First-principles data

Q: What does r2SCAN meta-GGA give for tetragonal ScCuSe2 (space group P-421m, tetragonal) (fixed ScCuS2 cell)?
A: The lowest optical phonon at the zone centre (negative if imaginary) is 69.23 cm⁻¹.

Task: estimate the DFT (PBEsol) result for orthorhombic SeO2 (space group Ama2, orthorhombic).
Answer: lowest optical phonon at the zone centre (negative if imaginary) 102.8 cm⁻¹, mean electronic relative permittivity 4.067 and long-wavelength refractive index (mean over directions) 2.017
As measured, SeO2 (P42/mbc) has a refractive index of 1.76 (at 589 nm).

Q: What does DFT (PBEsol) give for V2Mn3Al (space group Cmmm) (+1.6% uniaxial strain along [100]) (remark: doubtful)?
A: The lowest optical phonon at the zone centre (negative if imaginary) is 179.7 cm⁻¹.

Task: estimate the SevenNet-l3i5 (machine-learned potential) result for orthorhombic ordered ZnS0.25Se0.5Te0.25 (space group Cmmm, orthorhombic).
Answer: lowest optical phonon at the zone centre (negative if imaginary) -81.02 cm⁻¹

Task: estimate the DFT (PBEsol) result for monoclinic Ba2V3O9 (space group P21, monoclinic) (+1.5% strain applied along the [001] axis).
Answer: lowest optical phonon at the zone centre (negative if imaginary) 51.45 cm⁻¹

Task: estimate the DFT (PBEsol) result for monoclinic SnHg4S2Te3 (space group Cm, monoclinic).
Answer: lowest optical phonon at the zone centre (negative if imaginary) -50.24 cm⁻¹

Task: estimate the r2SCAN meta-GGA result for triclinic ordered ZnSn0.75Ge0.25N2 (space group P1, triclinic) (at 15 gigapascals).
Answer: lowest optical phonon at the zone centre (negative if imaginary) 97.79 cm⁻¹

Q: What does rev-vdW-DF2 give for S (space group Cmme) (at 4 GPa)?
A: The lowest optical phonon at the zone centre (negative if imaginary) is 111.1 cm⁻¹.